Simulation summary

## Ru(0001) with one fcc-bound H atom per top-layer Ru atom, reacted CF (turned into CHF (with H from the slab, on Ru)), adsorbate coverage of 0.99 per nm²
r2SCAN on r2SCAN+rVV10 geometries results
remark: other products may be lower
electron work function (EWF) with adsorbate: 5.02 eV

## pristine CoSi2(111) terminated by a complete Si–Co–Si triple layer, intact adsorbed Zr(NMe2)4, adsorbate coverage of 0.91 per nm²
r2SCAN on r2SCAN+rVV10 geometries results
electron work function (EWF) with adsorbate: 3.30 eV

## clean RuAl(110), reacted HI (split into I (on Ru) and H (on Ru)), adsorbate coverage of 1.00 per nm²
r2SCAN on r2SCAN+rVV10 geometries results
remark: other products may be lower
electron work function (EWF) with adsorbate: 4.72 eV

## bare TiSi2 (001) substrate (C54 phase), intact adsorbed SiMe3Cl, adsorbate coverage of 0.64 per nm²
r2SCAN on r2SCAN+rVV10 geometries results
remark: the thin slab distorts; the surface is metastable, as it has a lower form; at best metastable, as a reacted form is lower
electron work function (EWF) with adsorbate: 3.08 eV

## Ir(111), with a quarter layer of O in fcc hollows (2×2), reacted GaMe3 (split into CH3Ga (on Ir) and 2 × CH3 (on Ir)), coverage 0.98 per nm²
r2SCAN on r2SCAN+rVV10 geometries results
remark: other products may be lower
electron work function (EWF) with adsorbate: 4.92 eV

## bare Mo(110), intact adsorbed N2, coverage 0.89 per nm²
r2SCAN on r2SCAN+rVV10 geometries results
electron work function (EWF) with adsorbate: 4.66 eV

## distorted form of the adsorbate-free c-TaN(100) surface, intact adsorbed SiMe3Cl, adsorbate coverage of 0.65 per nm²
r2SCAN on r2SCAN+rVV10 geometries results
remark: the thin slab distorts; the surface is metastable, as it has a lower form; at best metastable, as a reacted form is lower
electron work function (EWF) with adsorbate: 2.56 eV

## bare Rh(111), intact adsorbed H2Se, coverage 1.01 per nm²
r2SCAN on r2SCAN+rVV10 geometries results
remark: at best metastable, as a reacted form is lower
electron work function (EWF) with adsorbate: 4.46 eV

## bare Co(0001), reacted EtSH (split into C2H5S (on Co) and H (on Co)), coverage 1.19 per nm²
r2SCAN on r2SCAN+rVV10 geometries results
remark: other products may be lower
electron work function (EWF) with adsorbate: 4.01 eV

## clean TiN(100), reacted HCOOH (split into CHO2 (on Ti) and H (on N)), adsorbate coverage of 0.86 per nm²
r2SCAN on r2SCAN+rVV10 geometries results
remark: other products may be lower
electron work function (EWF) with adsorbate: 2.87 eV

## clean Cu(111), intact adsorbed HfCp(NMe2)3, adsorbate coverage of 0.67 per nm²
r2SCAN on r2SCAN+rVV10 geometries results
electron work function (EWF) with adsorbate: 3.33 eV

## clean NiAl(110), intact adsorbed AlMeCl2, adsorbate coverage of 1.08 per nm²
r2SCAN on r2SCAN+rVV10 geometries results
electron work function (EWF) with adsorbate: 4.97 eV

## clean W(110), reacted SiMe3(NHSiMe3) (split into C5H16NSi2 (on W) and CH3 (on W)), adsorbate coverage of 0.88 per nm²
r2SCAN on r2SCAN+rVV10 geometries results
remark: other products may be lower
electron work function (EWF) with adsorbate: 3.59 eV